First-principles data

Task: estimate the r²SCAN result for Zr2Ag2Al (space group I4/mmm).
Answer: G-modulus 44 GPa and Young's modulus E 116 GPa

Q: What does r²SCAN give for double perovskite Ca2GaNbO6?
A: The G-modulus is 96 GPa and the Young's modulus E is 244 GPa.

Q: What does HSE06 give for Ag2CuTaS4 (space group #111)?
A: The calculated minimum direct band gap is 3.30 eV and the calculated band gap in the presence of spin-orbit coupling is 2.80 eV.

Q: What does r²SCAN give for the (10-17) surface of Ta4NbRe5 (space group R-3m)?
A: The E_surf is 3.60 J m-2.

Task: estimate the HSE06+D3 result for B3AsP2 (space group #36).
Answer: calculated bandgap energy 1.66 eV

Q: What does HSE06 give for MgCdS2 (space group #122)?
A: The atomic volume is 25.2 A^3/atom.

Q: What does r2SCAN+rVV10 give for a (010)-oriented surface of CuBS2 (space group #29)?
A: The E_surf is 0.47 J m-2.

Task: estimate the r²SCAN result for C2A (space group #53).
Answer: atomic volume 11.3 A^3/atom

Q: What does HSE06 give for rock-salt manganese monotelluride?
A: The calculated minimum direct band gap is 1.86 eV.
Experiment gives MnTe (NiAs type, P63/mmc) a smallest direct gap of 1.3 eV (approximate).

Q: What does r2SCAN+rVV10 give for Nb18Sb11Te31 (space group #156) (remark: the magnetic order is undecided)?
A: The magnetic moment is 0.20 μB per atom.

Q: What does HSEsol give for La2ZnO2Te2 (space group #115)?
A: The formation enthalpy is -2.45 eV/atom.

Task: estimate the r²SCAN result for the (10-11) surface of hexagonal Laves phase Mn2Co3Ge (space group P63/mmc).
Answer: workfunction 3.96 eV